Computed values

With HISS, we obtain for an N vacancy plus F close to the interface between Si3N4 and a polar face of GaN (interface 1 between GaN (Ga face, (0001)) and amorphous Si3N4, 5.1 Å into the Si3N4) (remark: one site in one model; a metastable level in HSE06; includes a wider rearrangement of the stack; the same calculation in HSE06 missed its lab check) a thermodynamic charge transition level ε(+1/0) referenced to the GaN valence band maximum of 2.66 eV. Calculations on a V_O–H complex near the SiO2/GaN(1-100) interface (0.7 Å into the a-SiO2 from interface 1) with DFT (r2SCAN) (remark: one site in one model; one charge is only metastable; the passivant doesn't stay bonded at the defect; its depth differs with its charge; the same calculation in HSE06 missed its lab check) yield a thermodynamic charge transition level ε(+2/+1) referenced to the GaN valence band maximum of -0.61 eV. With HISS, we obtain for an N vacancy with added H near the interface of Al2O3 on GaN(0001) (4.1 Å into the GaN from interface 1, the Ga face, (0001), of GaN against Al2O3) (remark: one site in one model; a metastable level in HSE06; the passivant doesn't stay bonded at the defect; the same calculation in HSE06 missed its lab check) a thermodynamic charge transition level ε(+2/+1) referenced to the GaN valence band maximum of 2.89 eV.